First-principles data

| Compound | System | Method | Remark | Binding energy per atom relative to isolated adatoms (positive = bound) [eV] | Energy required to detach a single atom from the cluster onto the bare surface as an isolated adatom [eV] | Excess energy per atom relative to the bulk metal [eV] | Reaction energy for dissociation into adsorbed fragments of 3 and 2 atoms [eV] |
|---|---|---|---|---|---|---|---|
| a 5-atom Pt cluster on bare α-Al2O3(0001) | lowest form found, unreacted with the surface | DFT (PBEsol) | the same calculation in r2SCAN+rVV10 missed its lab check | 1.89 | 2.11 | 1.99 | 2.84 |